Task: estimate the r²SCAN result for amorphous Ge16Sb13Te42Se29 (remark: a learned potential made the glass).
Answer: static dielectric constant 26.505

Q: What does r²SCAN give for melt-quenched amorphous Si–Y–O–N (30.8 at.% Si, 9.2 at.% Y, 28.8 at.% O and 31.2 at.% N) (remark: a learned potential made the glass)?
A: The static dielectric constant is 9.681.

Task: estimate the r²SCAN result for amorphous Ge49Ga19Se32 (remark: a learned potential made the glass).
Answer: static dielectric constant 17.857

Q: What does r²SCAN give for melt-quenched amorphous Hf–Ta–Si–Nb–O (11.6 at.% Hf, 9.4 at.% Ta, 8.5 at.% Si, 1.9 at.% Nb and 68.6 at.% O) (remark: a learned potential made the glass)?
A: The static dielectric constant is 13.642.

Task: estimate the r²SCAN result for melt-quenched amorphous Ga–Sn–O (23.5 at.% Ga, 13.8 at.% Sn and 62.8 at.% O) (remark: a learned potential made the glass).
Answer: static dielectric constant 13.072

Q: What does r²SCAN give for amorphous Sn58In42 oxide (remark: a learned potential made the glass)?
A: The static dielectric constant is 14.325.

Task: estimate the r²SCAN result for melt-quenched amorphous Hf–Al–Ba–Y–O (15.1 at.% Hf, 10 at.% Al, 8.1 at.% Ba, 5.4 at.% Y and 61.4 at.% O) (remark: a learned potential made the glass).
Answer: static dielectric constant 15.656

Q: What does r²SCAN give for melt-quenched amorphous B–Ge–P–O (19.4 at.% B, 8.1 at.% Ge, 7.8 at.% P and 64.7 at.% O) (remark: a learned potential made the glass)?
A: The static dielectric constant is 4.467.

Q: What does r²SCAN give for melt-quenched amorphous Sn–In–Al–O (24.3 at.% Sn, 8.1 at.% In, 2.8 at.% Al and 64.9 at.% O) (remark: a learned potential made the glass)?
A: The static dielectric constant is 15.101.

Q: What does r²SCAN give for melt-quenched amorphous Si–Al–Ge–B–O (10.8 at.% Si, 10.5 at.% Al, 8.3 at.% Ge, 6.5 at.% B and 63.8 at.% O) (remark: a learned potential made the glass)?
A: The static dielectric constant is 5.050.

Task: estimate the r²SCAN result for melt-quenched amorphous Hf–Ta–Nb–O (18.1 at.% Hf, 9.7 at.% Ta, 3.4 at.% Nb and 68.8 at.% O) (remark: a learned potential made the glass).
Answer: static dielectric constant 18.771

Task: estimate the r²SCAN result for amorphous Al80B20 oxynitride with 13% N (remark: a learned potential made the glass).
Answer: static dielectric constant 7.990

Task: estimate the r²SCAN result for amorphous Zr36Ti34Al30 oxide (remark: a learned potential made the glass).
Answer: static dielectric constant 19.953

Q: What does r²SCAN give for melt-quenched amorphous Ta–Zr–Si–O (19.5 at.% Ta, 8.1 at.% Zr, 2.4 at.% Si and 69.9 at.% O) (remark: a learned potential made the glass)?
A: The static dielectric constant is 18.022.

Q: What does r²SCAN give for amorphous Ta64Si18Hf12Ti6 oxide (remark: a learned potential made the glass)?
A: The static dielectric constant is 14.137.

Q: What does r²SCAN give for melt-quenched amorphous GeSiTeS (atomic ratio Ge:Si:Te:S = 30:17:23:30) (remark: a learned potential made the glass)?
A: The static dielectric constant is 12.378.